Computed values

RuCo2Ni (space group Cm) was studied in DFT (PBEsol), where its V/N equals 11.1 A^3/atom.